Computed values

compound  space group  case  functional  result
rhombohedral InGeSe  R-3m, #166  start: HSE06  G₀W₀@HSE06 with spin-orbit coupling  margin of the class by G0W0 0.80 eV; inversion energy by G0W0 (negative if inverted) 0.80 eV
Pd2Se3  Pmmn  -  r2SCAN+rVV10  calculated band gap 0.1 eV
rhombohedral Bi3AsTe6(11-20) slab  R3m, #160  -  r2SCAN+rVV10  surface energy 0.5 J/m2
monoclinic iron rhodium boride (FeRh6B3)  Cm, #8  -  DFT (r2SCAN)  density 10.27 g/cm³; energy above competing phases 40 meV/atom; cohesive energy 5.88 eV/atom; states at Fermi level 0.68 per eV per atom
Na2Ga5Ge3  P-4m2  -  DFT (r2SCAN)  energy of formation -0.1 eV/atom
Zn3BeO4  I-42m  -  hybrid DFT (HSE06)  calculated least direct gap 3.37 eV; density 5.38 g/cm³; energy above competing phases 50 meV/atom
cubic intermetallic TiVTc2  Fm-3m, #225  -  DFT (r2SCAN)  density 8.66 g/cm³; energy above competing phases 6 meV/atom; cohesive energy 5.97 eV/atom; states at Fermi level 0.71 per eV per atom
TaGe2  P6222  -  DFT (r2SCAN)  spin polarisation of the current, negative for the minority spin 0.00 %; lowest plasma frequency of any direction 3.82 eV; highest plasma frequency of any direction 3.88 eV; resistivity times mean free path 17.4 10⁻¹⁶ Ω m²; resistivity times mean free path, along the best axis 16.4 10⁻¹⁶ Ω m²; resistivity times mean free path, along the worst axis 19.8 10⁻¹⁶ Ω m²